1. K1 Sc1 Se1 Te1 in No. 160, (11-20)-oriented surface, slab thickness = 8.2 Å: HSE06 ionization potential (IP) 4.95 eV
2. AcOH in F-43m, S substituting for O, 1 in 8: HSE06 computed largest energy gap near the Fermi level 4.398 eV, computed HOMO-LUMO energy gap ΔE_HL 4.398 eV
3. Co1 Ge2 Ru1 Y1 in No. 119, (100)-oriented surface, slab thickness = 10.1 Å: HSE06 work function 4.44 eV
4. O1 Sc2 Sn2 Ti2 in No. 139: PBEsol (remark: without LO-TO splitting) ω_max(Γ) 531 cm⁻¹
5. Ag1 Ga1 O1 S1 in No. 14, (001)-oriented surface, slab thickness = 11.6 Å: PBEsol computed bandgap energy 1.53 eV
6. CaNb6Sn6 in P6/mmm: TM mean density of states in a window of roughly ±0.4 eV centred on E_F 0.515 states/eV per atom
7. TaNbCo2 in P21/m: MACE-MPA-0 (machine-learned potential) (remark: without LO-TO splitting) ω_max(Γ) 213 cm⁻¹
8. N6 Sc5 Zr1 in No. 12, (010)-oriented surface, slab thickness = 4.8 Å: r2SCAN work function 2.66 eV